## amorphous gallium-zinc oxide (1:2 Ga:Zn), Zn atom (neighbours O at 1.90, 1.90, 1.98 and 2.28 Å; nearest metal Ga at 2.92 Å; 2.72 Å from the defect) at interstitial H (charge +1; as a hydroxyl; nearest metals Ga at 2.4 Å, Zn at 2.5 Å, Zn at 2.5 Å, Zn at 2.7 Å and Zn at 2.7 Å)
HSE06 on r²SCAN geometries results
remark: such values missed their lab check; a learned potential made the glass; includes a lasting rearrangement of the glass
⁶⁷Zn C_Q: 39.8 MHz
EFG asymmetry parameter η: 0.53

## amorphous In-Zn oxide (In:Zn = 1:2), O atom (neighbours Zn at 1.92 Å (which has 4 O), Zn at 1.93 Å (4 O), In at 2.08 Å (6 O)), defect-free, quenched sample 4, 1 eV broadening, energy scale calibrated to ZnO's measured peak
LAK with a full core hole on r²SCAN geometries results
remark: such values missed their lab check; a learned potential made the glass
O K-edge absorption threshold (taken at a cross-section of 0.25 Mb): 531.53 eV
center of gravity of the O K-edge absorption from 528 to 548 eV: 538.30 eV
energy of the 1st of 3 peaks in the oxygen K-edge X-ray absorption spectrum: 534.0 eV
O K-edge absorption peak energy (2nd of 3 peaks): 537.8 eV
photon energy at the 3rd of 3 O K-edge absorption maxima: 541.4 eV

## zincblende cadmium telluride, antimony atom occupying a cadmium lattice site (SbCd), N↑ − N↓ equivalent to 0 μB at q = +1 and 1 μB at q = 0
DD-r²SCAN results
remark: such values missed their lab check
vertical optical transition energy for electron ionization at q = 0: 1.17 eV
vertical emission energy for radiative hole capture at charge state 0: 0.63 eV

## Pd2Al3 in P-3m1, D513 structure, in shear on (0001) along [-12-10], other stresses relaxed
r2SCAN results
remark: the indices depend on the axes' setting, which may be turned 180° about c from the usual one
strain energy at 18.4% shear strain: 110.7 meV per atom
strain energy at 18.8% shear strain: 115.2 meV per atom
strain energy at 19.2% shear strain: 119.6 meV per atom
strain energy at 21% shear strain: 129.0 meV per atom

## Mo in place of one Si atom in the top plane of the Mo/Si-terminated tetragonal MoSi2(110) surface
r²SCAN+rVV10 on rescaled rev-vdW-DF2 geometries results
remark: the same calculation in rev-vdW-DF2 missed its lab check on pure metals
reaction energy ΔE for host + Mo(s) → Mo-substituted host + Si(s): 0.75 eV
E_seg (vs. equivalent site 4.5 Å deep, negative when this site is preferred): -2.56 eV

## cubic silicon (Si) in No. 227, interstitial C at the Frank partial of vacancy type, Burgers vector 1/3⟨111⟩, line along ⟨110⟩, fault plane (111), core structure: 5/7 ring, with every atom fourfold, one defect per 15.4 Å of line
r2SCAN results
nearest-neighbour distance of C in the bulk, charge state 0: 1.73 Å
Löwdin charge of C in the bulk, charge state 0: -1.02 e
ΔV_rel (bulk, q = 0): 7.9 Å³

## Cl substituting for Cu at the Σ5 (210)[001] symmetric tilt grain boundary in fcc Cu, one Cl atom per 0.14 nm² of boundary, pulled along its normal at 0 K with the lateral lattice held, 30-site bicrystal 3.6 Å across at its narrowest with boundaries 12 Å apart, strain counted from the clean bicrystal's length, tension positive
PBEsol results
normal stress under 0% tensile strain: -9.0 GPa
normal stress under 3% tensile strain: -8.2 GPa
normal stress under 6% tensile strain: -4.7 GPa
normal stress under 9% tensile strain: -1.1 GPa
normal stress under 12% tensile strain: 0.8 GPa
normal stress under 15% tensile strain: 1.7 GPa

## SiH2I2(ads) → SiHI2(ads) + H(ads) on C54 TiSi2(111) (Si termination, CH3CH(CH3)O precoverage 4.4 nm⁻²), in-plane cell area 1.36 nm²
optB88-vdW//rev-vdW-DF2 results
remark: the same calculation in rev-vdW-DF2 missed its lab check on clean surfaces' barriers; the layer has a lower arrangement that the search missed; the surface itself rearranges; counts from the reactant's rearranged layer; the top may be too high, as its layer is in a higher form than the reactant's; the search may have missed a lower arrangement of the layer
transition-state energy relative to the gas-phase reactant: 1.62 eV

## amorphous In-Ga-Zn oxide (In:Ga:Zn = 1:2:1), O atom (bonded to 3 Ga; 2.72 Å from the defect) at an O vacancy holding two H (charge 0; as two H on metals; the missing O was bonded to 2 Ga and 1 Zn; nearest metals Ga at 1.7 Å, Zn at 2.6 Å, Ga at 2.6 Å, Ga at 3.1 Å and Ga at 3.1 Å)
r2SCAN results
remark: not checked against measurements; a learned potential made the glass; includes a lasting rearrangement of the glass; with the core hole its sign may differ
initial-state O 1s core-level shift (CLS) from the mean O binding energy in the defect-free film: 0.20 eV
O 1s binding energy shift in the initial-state approximation, relative to the same atom without the defect: -0.07 eV

## cubic aluminum phosphide (AlP) in No. 216, Mg_Al at the P core of the 30° Shockley partial dislocation, Burgers vector 1/6⟨112⟩, line along ⟨110⟩, glide plane (111), core structure: glide set, with its core atoms paired along the line, one defect per 15.5 Å of line
r2SCAN results
remark: not checked against measurements
(0/-1) transition level above the bulk valence band maximum for the defect in bulk material: 0.12 eV

## acac adsorbed on Al-terminated θ-CuAl2(001) precovered with 10.9 Al per nm², 1.83 nm² cell, acac: acetylacetonate
r²SCAN+rVV10//rev-vdW-DF2 results
remark: the same calculation in rev-vdW-DF2 missed its lab check on clean surfaces; the surface itself rearranges; the layer rearranges into a higher form than its reference, and a lower one may exist; the clean surface's cell may differ in width
adsorption energy penalty vs. the clean surface (positive = weaker binding): 0.34 eV

## CO2 on GaN(0001), top Ga atoms three-quarters NH2-terminated and one-quarter NH3-terminated, molecular adsorption, coverage 0.95 nm⁻²
r²SCAN+rVV10 results
remark: the slab has an unscreened polarization field; at best metastable, as a reacted form is lower in r2SCAN+rVV10
net Bader charge of the adsorbate: -0.02 e
change in vacuum level on adsorption: 0.02 eV

## pristine TiN(100), surface Ti atom (bonded to 5 N, and to C of the adsorbate; 0.1 Å above the adsorbate-free surface's top heavy atom) beside the adsorbed product of the step AlMe3 → AlMe2* + Me*, surface concentration Γ = 0.86 nm⁻²
r²SCAN+rVV10 results
remark: the program warned about the relaxation's electronic state; the product may have lower forms
shortest Ti–N bond length: 2.11 Å
maximum Ti–N bond length: 2.28 Å
interatomic distance of the Ti-C bond (substrate to adsorbate): 2.16 Å

## CaF2(111), reaction CaI* + F* + SiI4(g) → CaI2* + SiFI3(g) at a top Ca atom (originally bonded to 7 F), 1.52 nm² cell
rev-vdW-DF2//r²SCAN+rVV10 results
remark: not checked against measurements; a state may be metastable
reaction energy of the ligand uptake step: -0.36 eV

## adsorbate-free W(110), band of the C-C stretch of CH bonded to two C and W (mixed with the bend of CH bonded to two C and two W; bend of CH bonded to two C and W; the highest in wavenumber of 3 such; one mode per cell) at the reacting site after the step aniline → NHPh* + H* (aniline dissociates at a bond to H), in-plane cell area of 1.1 nm²
r²SCAN+rVV10 results
remark: not checked against measurements; the product may have lower forms
I_IR per cell (E ⊥ surface): 0.0 km/mol

## aniline adsorbed on β-Si3N4(10-10) with 4.5 NH2 and 4.5 NH per nm², molecular adsorption, coverage 0.76 nm⁻²
r²SCAN+rVV10 results
shortest hydrogen bond (N-H···N), adsorbate H to acceptor: 2.20 Å
largest Δd(N-H) on adsorption: 0.010 Å

## amorphous indium gallium zinc oxide with an atomic ratio of In:Ga:Zn = 1:1:4, Zn atom (bonded to 5 O; 2.66 Å from the defect) at interstitial H (charge +1; as a hydroxyl; nearest metals Zn at 2.4 Å, Zn at 2.5 Å, Zn at 2.5 Å, Zn at 2.7 Å and In at 3.2 Å)
r2SCAN results
remark: such values missed their lab check; a learned potential made the glass
⁶⁷Zn C_Q: -15.0 MHz
EFG asymmetry parameter η: 0.53

## Ge adatom on adsorbate-free, siloxane-terminated α-quartz SiO2(0001), single-adatom limit
r²SCAN+rVV10 results
remark: this method missed its lab check on barriers; the search for paths was incomplete; a saddle lies slightly off the traced path
lowest hopping diffusion barrier: 0.179 eV
second-lowest directional hopping barrier for surface diffusion: 0.191 eV

## aqueous-phase Si–N bond cleavage by H2O in the silicon nitride model cluster Si(NH2)2(OH)-NHSiH3, associative mechanism, in pure water, 2 extra water molecules treated explicitly
r²SCAN-D4/SMD//B3LYP-D4 results
remark: this method missed its lab check
Gibbs free energy of association of the separated reactants into the reactant complex at 25 °C: 3.5 kJ/mol
free energy of TS1 with respect to the isolated reactants at 25 °C (Si–O formation with 2 H transfers): 44.2 kJ/mol
Gibbs free energy at 25 °C of adduct intermediate Int1 referenced to the infinitely separated reactants: -13.4 kJ/mol
relative Gibbs energy of TS2 (hydrogen transfer, 25 °C, separated reactants as zero): 15.8 kJ/mol
ΔG of the second intermediate vs. separated reactants (adduct, 25 °C): 19.7 kJ/mol
Gibbs energy ΔG at 25 °C of the third intermediate (an adduct) referenced to infinitely separated reactants: 7.3 kJ/mol

## ZrSiO4 in I41/amd, N on O's site next to Y on Zr's site, charge 0, spin 1, about Cs symmetry, nucleus: O with 1 Si at 1.62 Å, 1 Zr at 2.20 Å and 1 Y at 2.27 Å, 2.7 Å from the atom with the most spin
r²SCAN on HSE06 geometries results
¹⁷O C_Q: -2.82 MHz
net unpaired spin inside the atomic Voronoi polyhedron: 0.021 electrons

## cubic magnesium oxide (MgO) in No. 225, migration of the gold interstitial, path: the lowest for long-range travel, charge -1
PBEsol results
remark: a rival form or path lies close; not checked against measurements
minimum eigenvalue of ΔP_ij = P_ij(saddle) − ⟨P_ij(ground state)⟩, averaged over orientations, P being the elastic dipole tensor (positive for expansion): -15.9 eV
middle eigenvalue of ΔP = P_saddle − ⟨P_ground state⟩, with ⟨ ⟩ the average over orientations (positive for lattice expansion): 6.2 eV
largest principal value of the saddle-point elastic dipole tensor relative to the orientationally averaged ground-state dipole tensor (positive for lattice expansion): 13.5 eV

## the reaction CHC* → CH* + C* on Rh(100)
optB88-vdW//rev-vdW-DF2 results
remark: the same calculation in rev-vdW-DF2 missed its lab check
E_a from the adsorbed reactant: 1.21 eV

## missing O atom with F added, near the boundary of amorphous La2O3 on amorphous SiO2, 0.3 Å deep in a-SiO2, measured from interface 1
r2SCAN results
remark: one site in one model; shallow levels aren't counted; includes a wider rearrangement of the stack; its depth differs with its charge
preferred charge state for a Fermi level at the valence band top of amorphous La2O3: 1 e
q(E_F = E_CBM), a-La2O3: -1 e

## bare Re(0001), ordered monolayer of the phosphonic acid C4H11O3P (R-PO(OH)2 → RPO3H* + ½ H2, R = butyl), 3.81 molecules per nm², 1 per cell
rev-vdW-DF2 results
remark: this kind of calculation missed its lab check; such changes were mostly too negative
ΔWF upon coating: -2.53 eV